We ran r2SCAN0 on Cs2Hf2O5 (C2/m) and found that its computed direct gap Eg^dir is 6.52 eV, its theoretical density is 6.44 g/cm3 and its E_compound − E_competing phases is 48 meV/atom. When triclinic Hf₃Sc₄O₁₂ (P1̄) is calculated with r2SCAN, the largest principal value of the r2SCAN BTE lattice thermal conductivity tensor at 600 K is 2.15 W/(m K). We ran r2SCAN+U on triclinic V₅MgO₁₂ (P1) and found that its computed band gap is 0.57 eV. When monoclinic AlCdCuTe₃ (Cm) is calculated with HSEsol, the low-frequency dielectric constant is 9.8. When tetragonal BeCu₂SiS₄ (I4̄2m) is calculated with r2SCAN, the theoretical density is 3.66 g/cm3, the E_compound − E_competing phases is 35 meV/atom and the cohesive energy (E_coh) is 4.21 eV/atom. When RaZn2O3 (Immm) is calculated with HSE06, the net spin moment is 0.00 μB/atom. We ran r2SCAN on tetragonal ZnMgS₂ (P4̄m2) and found that its volume per atom is 21.1 Å^3/atom. We ran HSE06 on cubic ZnTe (zinc telluride) (F4̄3m) (carriers: holes) and found that its smallest principal hole effective mass (HSE06) is 0.47 m₀, its largest eigenvalue of the HSE06 hole effective mass tensor is 0.47 m₀, its density of states effective mass of holes calculated with the HSE06 hybrid functional is 0.73 m₀, its assured hole density-of-states effective mass (HSE06) is 0.73 m₀, its Nv*K* for holes (HSE06) is 2.0 and its assured p-type complexity factor at the HSE06 level is 2.0. We ran r2SCAN on tetragonal Au₂BaS₂ (I4₁/amd) and found that its net spin moment is 0.00 μB/atom. When Ba3Mn2O8 (R-3m) is calculated with r2SCAN+U, the E_f is -2.46 eV/atom. When ZrSe2 (P-3m1) (wavelength: 1550) is calculated with HSE06 with independent particles, at long wavelengths, the zero-frequency refractive index n(0) from HSE06 bands in the IPA is 3.30 and the long-wavelength birefringence in the independent-particle approximation with HSE06 bands is 0.378. Experimentally, V2O5 (orthorhombic, Pmmn) has a formation enthalpy of -1551 kJ/mol (298 K). When orthorhombic V₂O₅ (vanadium pentoxide) (Pnma) is calculated with r2SCAN+rVV10, the E_f is -2.50 eV/atom. As measured, VAs (Pnma) has a density of 6.28 g/cm³. We ran r2SCAN on orthorhombic VAs (vanadium arsenide) (Cmcm) and found that its theoretical density is 6.37 g/cm3, its E_compound − E_competing phases is -88 meV/atom and its DOS at EF is 0.29 per eV per atom. When monoclinic VZrO₄ (C2/m) is calculated with r2SCAN+U, the computed band gap is 1.50 eV. We ran r2SCAN on monoclinic ZnRh₄Si₂(201) surface (C2/m) and found that its specific surface energy is 1.61 J m-2. When orthorhombic Li₄PbO₄ (lithium orthoplumbate) (Cmcm) is calculated with r2SCAN, quasi-harmonic to first order, the αV/3 at room temperature (r2SCAN) is 15.1 ×10⁻⁶ K⁻¹, the r2SCAN average linear TEC in the range 300–1000 K is 19.0 ×10⁻⁶ K⁻¹, the r2SCAN Grüneisen parameter γ at room temperature is 1.08 and the (∂P/∂T)_V at room temperature (r2SCAN) is 3.03 MPa/K. We ran r2SCAN on monoclinic Co₄Y₃ (C2/m) and found that its theoretical density is 6.06 g/cm3, its E_compound − E_competing phases is 138 meV/atom, its cohesive energy (E_coh) is 4.45 eV/atom and its DOS at EF is 0.76 per eV per atom. We ran DD-r2SCANH on Ca6TiO8 (Fm-3m) and found that its energy by which the lowest direct gap exceeds the band gap with the DD-r2SCANH functional is 0.00 eV. We ran HSE06 on tetragonal B₂CS (I4̄2d) and found that its computed direct gap Eg^dir is 2.22 eV. When tetragonal Al₂AsP (P4̄m2) is calculated with r2SCAN, the computed direct gap Eg^dir is 1.82 eV. We ran G0W0 from r2SCAN, with spin-orbit coupling where it matters, at 300 K on MgZnSi2P4 (I-4) and found that its electron DOS effective mass (G0W0) is 0.39 m₀. We ran Meep, on r2SCAN on ThCr2Si2-type KNi2Se2 (I4/mmm) and found that its wire-grid PER at 248 nm is 25.6 dB and its pass-axis transmittance of the wire grid at 248 nm is 47 %. When monoclinic Ti₆Zn₃Li₂O₁₆ (P2₁) is calculated with HSE06, the E_f is -2.76 eV/atom. We ran r2SCAN on tetragonal Hf₃Si₂(310) surface (P4/mbm) and found that its specific surface energy is 2.29 J m-2.